DFT results

Calculations on SmSF (P4/nmm, No. 129) with r2SCAN yield an electronic DOS in a window of about ±0.2 eV centered on the Fermi energy of 0.789 states/eV per atom, a spin polarisation of the electronic states near the Fermi level of 98.80 % and a largest local magnetic moment (spin contribution) of 5.128 μB.

Calculations on a neutral H vacancy (VH) in BaHBr2 (P2/m, No. 10) (32 atoms per supercell) with PBEsol yield a computed largest Eg near the Fermi energy of 2.928 eV and a computed ε(lowest unoccupied) − ε(highest occupied) of 2.928 eV.

With HSE06, we obtain for the Ti6Ga2C(111) surface (Fm-3m, No. 225) (d_slab = 4.7 Å) (remark: doubtful: it includes the strain energy of another functional's geometry) a surface energy per unit area of 1.80 J m⁻².

Calculations on the (100) surface of LaPtGa3 (I4mm) (10.8 Å film) with HSE06 yield an electronic DOS in a window of about ±0.2 eV centered on the Fermi energy of 0.450 states/eV per atom.

Calculations on a neutral Au-on-Sn antisite (site 3 of 3) in Ni2Au3CuSn6 (P-3m1) (36-atom cell) with r2SCAN+rVV10+SOC yield an electronic DOS in a window of about ±0.4 eV centered on the Fermi energy of 0.384 states/eV per atom.

With HSE06, we obtain for the (11-20) surface of Cs3K2AuAs2 (R-3m) (6.0 Å film) (remark: doubtful: the result may have an error that comes from the set-up or the analysis) a computed band gap of 0.16 eV.

Calculations on In6AlGaPtO8 (F-43m, No. 216) with PBEsol (remark: doubtful) yield an orientationally averaged effective hole mass (harmonic average) of 1.847 m_e.

With WC, we obtain for the ordered Hg0.5Zn0.5Se0.5Te0.5(110) surface (Pmn2_1, No. 31) (d_slab = 7.7 Å) an ionization potential (IP) of 5.39 eV.

Calculations on PuRh3 (R-3m, No. 166) with PBEsol+D3(BJ) yield a computed band gap of 0.00 eV. Experimentally, PuRh3 (AuCu3 type, Pm-3m) has a band gap of 0 eV (metallic, no gap).

With MACE-MPA-0 (machine-learned potential), we obtain for a substitutional Rh impurity at the Ti site (RhTi) (3-fold site) in Ti8C5 (R-3m, No. 166) (1 out of 16) a substitution energy E_sub of 0.85 eV.

Calculations on the Ir2CuZn(110) surface (P4mm, No. 99) (d_slab = 7.7 Å) with r2SCAN yield a surface energy per unit area of 2.30 J m⁻².

With r2SCAN, we obtain for Co3NiCu4 (Amm2, No. 38) an a of 2.493 angstrom, a lattice parameter b of 7.069 angstrom and a c-axis lattice parameter of 10.12 angstrom.

Calculations on a substitutional P impurity at the S site (PS) in beta-HgS (F-43m, No. 216) (1 out of 16) with r2SCAN yield a substitution energy E_sub of 1.37 eV.

Calculations on PuIn (P4/mmm, No. 123) with TASK yield an electronic DOS in a window of about ±0.2 eV centered on the Fermi energy of 1.775 states/eV per atom, an average Fermi velocity of 2.294 10⁵ m/s, a spin polarisation of the electronic states near the Fermi level of 73.46 % and a largest local magnetic moment (spin contribution) of 5.827 μB.

Calculations on a neutral Sr vacancy (VSr) in SrPdZnGa (R3m, No. 160) (32-atom cell, chemical potentials of the pure elements) with vdW-DF2 (remark: doubtful: it includes the strain energy of another functional's geometry) yield an E_f of 2.20 eV.

Calculations on Mg2FeRh4Ge (P4/mmm, No. 123) with v2-sregTM yield an electronic DOS in a window of about ±0.4 eV centered on the Fermi energy of 0.300 states/eV per atom, a spin polarisation of the electronic states near the Fermi level of -1.75 % and a largest local magnetic moment (spin contribution) of 3.296 μB.